Computed values

Calculations on MgO$_{4}$Te [Cmmm] (evaluated at temperature T = 300 K) with DFT (r2SCAN) yield a v$_{median}$ of heat carriers along the axis of largest κ of 3.7 km s⁻¹ and a median lifetime of heat-carrying phonons along the direction of highest thermal conductivity of 9.9 ps.
Calculations on V2AlC MAX phase [P63/mmc] (at 600 K) with DFT (r2SCAN) yield a v$_{median}$ of heat carriers along the axis of largest κ of 2.6 km s⁻¹ and a median lifetime of heat-carrying phonons along the direction of highest thermal conductivity of 9.5 ps.
Calculations on AgAuSe [P21] (at 300 K) with r2SCAN+rVV10 yield a v$_{median}$ of heat carriers along the axis of largest κ of 0.91 km s⁻¹ and a median lifetime of heat-carrying phonons along the direction of highest thermal conductivity of 2.8 ps.
Calculations on P$_{2}$Se [P2$_{1}$/m] (evaluated at temperature T = 300 K) with r2SCAN+rVV10 yield a median speed of the phonons responsible for heat conduction along the hardest heat-flow direction of 1.4 km s⁻¹ and a τ$_{median}$ of heat carriers along the axis of smallest κ of 52 ps.